film of SiO₂ on (001) Si₀.₇₅Ge₀.₂₅ fully strained to Si, Ge atom (bonded to 3 Si at 2.37 to 2.42 Å and 1 Ge at 2.38 Å; 3.9 Å from the defect's centre; 4.9 Å into the Si0.75Ge0.25 from the interface) at a Si vacancy (charge -2; 4.8 Å into the Si0.75Ge0.25 from the interface) in a stack; HSE06 ΔSCF (remark: atoms' shifts narrowly missed their lab check; one small model of the interface; the alloy is an ordered stand-in); Ge 2p core-level shift relative to the same atom in the defect-free structure: -1.00 eV